First-principles data

Compound & Symmetry & System & Theory & D(E) averaged from about 0.4 eV below to about 0.4 eV above E$_{F}$ [states/eV per atom] \\
\hline
Ca$_{2}$Pt$_{3}$CuGa$_{4}$ & P$\bar{4}$m2 & $\mathrm{Ca_{Pt}}^{0}$ center (4-fold site), periodic cell with 30 atoms & PBEsol & 0.479 \\
W$_{2}$Ru$_{5}$Ir & I4/mmm & - & vdW-DF-cx & 0.781 \\
Zr$_{4}$N$_{5}$ & C2/m & $\mathrm{V_{Zr}}^{0}$ center (site 1 of 2), periodic cell with 27 atoms & TASK & 0.346 \\
ZnSnBi$_{2}$ & I$\bar{4}$2d & - & r²SCAN & 0.105 \\